Ni6Au3ZnCu2 (C2/m)
functional: DFT-PBEsol
energy of mixing from Ni2AuZn and Ni2AuCu in the P4/mmm structure: 6.249 meV/atom
Poisson's ratio (Hill average): 0.351
longitudinal speed of sound in a polycrystal: 4.691 km/s
transverse speed of sound in a polycrystal: 2.246 km/s
elastic Debye temperature: 324.9 K